Computed values

- La$_{2}$O$_{3}$ (amorphous), reaction La-O + H2 → La-H + H-O of one molecule with one La-O bond, at one 2.31 Å bond picked as typical, with the attacked La bonded to 5 O, and the leaving O to 4 La at angles of 98°, 103° and 124° to the bond, with the molecule beside it, before it reacts: r²SCAN+rVV10 (remark: a learned potential made the glass; other bonds change too) attacked-La Bader charge 2.03 e, partial charge (Bader) on the leaving O -1.36 e, Bader charge of the molecule-derived attacking H 0.01 e, Bader effective charge of the H atom that undergoes transfer -0.06 e
- monoclinic zirconium(IV) oxide, Al on the Zr site complexed with Y on the Zr site, charge -1, spin 1/2, about C1 symmetry, nucleus: Y with 7 O at 2.16 to 2.57 Å, part of the defect, 2.57 Å from the atom with the most spin: HSE06 (remark: this charge is never the stable one) Voronoi spin population of the atom 0.008 electrons, spin-up minus spin-down s occupation in the atom's PAW sphere 0.001 electrons, local p-channel spin population (PAW-sphere projection) 0.008 electrons, integrated d spin density inside the atomic PAW sphere 0.003 electrons, f-electron spin density integrated over the atomic PAW sphere 0.001 electrons
- bare (110) surface of rutile SnO$_{2}$, etch step *OH + *OH → *O + H2O(g) (H2O forming from OH and a neighbouring OH; once the site has reacted with 2 HBr), 1.29 nm² surface cell: RPBE//r²SCAN+rVV10 (remark: not checked against measurements; sensitive to the slab's thickness; the initial surface may have a lower form) energy of reaction to form the isolated products 1.60 eV, reaction energy, products adsorbed (before desorption) 1.37 eV
- gaseous PCl5, name: phosphorus pentachloride: binary-encounter-Bethe (BEB) theory on G0W0 levels//ωB97X-D3(BJ) (remark: this method missed its lab check) maximum total ionisation cross section by electron impact 19.9 Å²